- WUB₄ in #65, strontium-on-uranium substitution, 1 in 4: HSE (remark: doubtful: it includes the strain energy of another functional's geometry) substitution energy E_sub 2.72 eV
- Ba2Pd6GeAs in R-3m, (11-20) surface, 13.3 Å film: HSE electronic DOS in a window of about ±0.2 eV centered on the Fermi energy 0.225 states/eV per atom